Computed values

## YIrH6 (R-3m)
DFT (LDA) results
remark: without LO-TO splitting
highest zone-center phonon frequency: 2169 cm⁻¹

## BaMgAg2Al2 (P-3m1, #164)
DFT (r2SCAN) results
theoretical band gap: 0.00 eV

## cadmium thioindate (I4/m, #87)
DFT (r2SCAN) results
lowest optical phonon at the zone centre (negative if imaginary): 67.31 cm⁻¹

## AgLiAl2Se4 (I-4)
DFT (r2SCAN) results
mean electron effective mass: 0.21 electron masses